First-principles data

With r²SCAN, we obtain for trigonal CaSb2Sn2 in P-3m1, #164 (lattice fixed to that of CaZn2Sb2) a DOS near EF (about ±0.2 eV) of 0.472 states/eV per atom, an orientationally averaged unscreened plasma frequency of 4.449 eV, a bare in-plane plasma frequency ωp,ab of 3.945 eV, an intraband plasma frequency ωp (E ∥ c) of 5.316 eV, a directionally averaged resistivity–mean free path product of 17.82 10⁻¹⁶ Ω m² and an in-plane ρ0 × λ (⊥ c) of 21.71 10⁻¹⁶ Ω m².
Calculations on cubic dicesium sodium yttrium hexachloride in Fm-3m, #225 with HSE06@PBE yield a calculated minimum direct band gap of 6.696 eV.